Measurements on Be2C (Fm-3m) find a linear thermal expansion coefficient of 10.1 10⁻⁶/K (ceramic, 298 to 872 K, 2 to 12 wt% impurities or additives, over 90% dense). With PBEsol, we obtain for antifluorite Be2C a mean linear thermal expansion at 300 K in the full quasi-harmonic approximation by PBEsol of 7.2 10⁻⁶/K and a share of the other modes' expansion at 300 K that stiffening modes cancel, by PBEsol of 0.0 %.
With PBEsol, we obtain for ErYbMg2 [P4/mmm] a mean linear thermal expansion at 300 K in the full quasi-harmonic approximation by PBEsol of 18.2 10⁻⁶/K, a share of the positive part of the expansion at 300 K that modes with a negative Grüneisen parameter cancel, by PBEsol of 0.0 % and an adiabatic warming under pressure at 300 K by PBEsol of 9.9 K/GPa.
Calculations on TmB2C2 [P4/mbm] with PBEsol yield a mean linear thermal expansion at 300 K in the full quasi-harmonic approximation by PBEsol of 6.5 10⁻⁶/K and an absolute value of the mean linear thermal expansion at 300 K by PBEsol of 6.4 10⁻⁶/K.
With PBEsol, fully quasi-harmonic, we obtain for MgBe2N2 [P-3m1] a mean linear thermal expansion at 300 K in the full quasi-harmonic approximation by PBEsol of 8.6 10⁻⁶/K.
With PBEsol, we obtain for Lu3ThSn2C2 [P3m1] a mean linear thermal expansion at 300 K in the full quasi-harmonic approximation by PBEsol of 10.3 10⁻⁶/K and a share of the other modes' expansion at 300 K that stiffening modes cancel, by PBEsol of 0.0 %.
With PBEsol, fully quasi-harmonic, we obtain for LiSmHoAl [F-43m] a mean linear thermal expansion at 300 K in the full quasi-harmonic approximation by PBEsol of 11.7 10⁻⁶/K.
Calculations on Li4MnZr2Br12 [Cmmm] with PBEsol yield a mean linear thermal expansion at 300 K in the full quasi-harmonic approximation by PBEsol of 51.4 10⁻⁶/K, a share of the other modes' expansion at 300 K that stiffening modes cancel, by PBEsol of 0.0 % and an adiabatic warming under pressure at 300 K by PBEsol of 20.7 K/GPa.
Calculations on Na2TmTl5 [P4/mmm] with PBEsol, fully quasi-harmonic yield a mean linear thermal expansion at 300 K in the full quasi-harmonic approximation by PBEsol of 43.5 10⁻⁶/K.